First-principles data

According to HSE06 with spin-orbit coupling, CuTaS2 (space group R3m) has an E_g,dir − E_g (HSE06+SOC) of 1.12 eV and a decrease in the HSE06 bandgap on including SOC of 0.06 eV. At the HSE06 with spin-orbit coupling level, hexagonal Bi2Ge2Te5 (space group P-3m1) shows an E_g,dir − E_g (HSE06+SOC) of 0.00 eV and a decrease in the HSE06 bandgap on including SOC of 0.84 eV. According to HSE06 with spin-orbit coupling, LaPdBi (space group F-43m) has an E_g,dir − E_g (HSE06+SOC) of 0.52 eV and a decrease in the HSE06 bandgap on including SOC of 0.24 eV. According to HSE06 with spin-orbit coupling, NaTlI2 (space group I4/mcm) has an E_g,dir − E_g (HSE06+SOC) of 0.00 eV and a decrease in the HSE06 bandgap on including SOC of 0.40 eV. At the HSE06 with spin-orbit coupling level, K2SnBr6 (space group P21/c) shows an E_g,dir − E_g (HSE06+SOC) of 0.00 eV and a decrease in the HSE06 bandgap on including SOC of 0.08 eV. At the HSE06 with spin-orbit coupling level, K2BiScTe4 (space group P2/c) shows an E_g,dir − E_g (HSE06+SOC) of 0.07 eV and a decrease in the HSE06 bandgap on including SOC of 0.86 eV. According to HSE06 with spin-orbit coupling, NaBiTe2 (space group R-3m) has an E_g,dir − E_g (HSE06+SOC) of 0.10 eV and a decrease in the HSE06 bandgap on including SOC of 0.88 eV. According to HSE06 with spin-orbit coupling, NaBiHf2O6 (space group R3) has an E_g,dir − E_g (HSE06+SOC) of 0.04 eV and a decrease in the HSE06 bandgap on including SOC of 0.37 eV. According to HSE06 with spin-orbit coupling, CsNa2Bi (space group Pmmn) has an E_g,dir − E_g (HSE06+SOC) of 0.00 eV and a decrease in the HSE06 bandgap on including SOC of 0.39 eV. At the HSE06 with spin-orbit coupling level, ZnAl2S4 (space group Fd-3m) shows an E_g,dir − E_g (HSE06+SOC) of 0.00 eV and a decrease in the HSE06 bandgap on including SOC of 0.02 eV. According to HSE06 with spin-orbit coupling, half-Heusler LiZnAs (space group F-43m) has an E_g,dir − E_g (HSE06+SOC) of 0.06 eV and a decrease in the HSE06 bandgap on including SOC of 0.11 eV. At the HSE06 with spin-orbit coupling level, KBiZn2Te4 (space group P-3m1) shows an E_g,dir − E_g (HSE06+SOC) of 0.04 eV and a decrease in the HSE06 bandgap on including SOC of 0.86 eV. At the HSE06 with spin-orbit coupling level, In3GaP4 (space group I-42m) shows an E_g,dir − E_g (HSE06+SOC) of 0.00 eV and a decrease in the HSE06 bandgap on including SOC of 0.04 eV. According to HSE06 with spin-orbit coupling, LiBaSb (space group P-6m2) has an E_g,dir − E_g (HSE06+SOC) of 0.11 eV and a decrease in the HSE06 bandgap on including SOC of 0.13 eV. At the HSE06 with spin-orbit coupling level, Al2Se3 (space group Pna21) shows an E_g,dir − E_g (HSE06+SOC) of 0.00 eV and a decrease in the HSE06 bandgap on including SOC of 0.05 eV. According to HSE06 with spin-orbit coupling, KThTa2N5 (space group P4/mmm) has an E_g,dir − E_g (HSE06+SOC) of 0.32 eV and a decrease in the HSE06 bandgap on including SOC of 0.02 eV. At the HSE06 with spin-orbit coupling level, ZnB2S4 (space group I-4) shows an E_g,dir − E_g (HSE06+SOC) of 0.00 eV and a decrease in the HSE06 bandgap on including SOC of 0.01 eV. According to HSE06 with spin-orbit coupling, Zn3As2 (space group P42/nmc) has an E_g,dir − E_g (HSE06+SOC) of 0.00 eV and a decrease in the HSE06 bandgap on including SOC of 0.11 eV. According to HSE06 with spin-orbit coupling, LiAuS (space group Cmcm) has an E_g,dir − E_g (HSE06+SOC) of 0.26 eV and a decrease in the HSE06 bandgap on including SOC of 0.10 eV. According to HSE06 with spin-orbit coupling, Lu2Cd3S6 (space group C2/m) has an E_g,dir − E_g (HSE06+SOC) of 0.00 eV and a decrease in the HSE06 bandgap on including SOC of 0.00 eV. At the HSE06 with spin-orbit coupling level, matlockite-type PbIF shows an E_g,dir − E_g (HSE06+SOC) of 0.00 eV and a decrease in the HSE06 bandgap on including SOC of 0.40 eV. According to HSE06 with spin-orbit coupling, KAgBi2O4 (space group C2/m) has an E_g,dir − E_g (HSE06+SOC) of 0.08 eV and a decrease in the HSE06 bandgap on including SOC of 0.10 eV. According to HSE06 with spin-orbit coupling, Tl3VO4 (space group I-43m) has an E_g,dir − E_g (HSE06+SOC) of 0.29 eV and a decrease in the HSE06 bandgap on including SOC of 0.45 eV. At the HSE06 with spin-orbit coupling level, B1 CdO shows an E_g,dir − E_g (HSE06+SOC) of 1.36 eV and a decrease in the HSE06 bandgap on including SOC of 0.02 eV.